DFT results

Compound  Symmetry  Theory  Cell volume per atom [A^3/atom]
InGe6Se8  R-3, #148  r2SCAN+rVV10  25